dimer-reconstructed diamond(100)-(2×1) capped with one H per dimer atom, etch step (*C)2(*CH)CH + H2O(g) → (*C)2CH(OH) + *CH2 (H2O breaking the C-C dimer bond), 1.01 nm² surface cell by r2SCAN+rVV10 => length of the newly formed C–O bond in the product 1.45 Å, length of the newly formed C–H bond in the product 1.07 Å